DFT results

* adsorbed HCHO on Me-amd-precovered (2.5 nm⁻²) Ir(111), 1.61 nm² cell, Me-amd: N,N'-dimethylacetamidinate: rev-vdW-DF2 closest C(ads)–Ir(surf) contact 2.13 Å, closest O(ads)–Ir(surf) contact 2.03 Å, longest C-H bond length in the adsorbate 1.11 Å, r(C–O) within the adsorbate 1.40 Å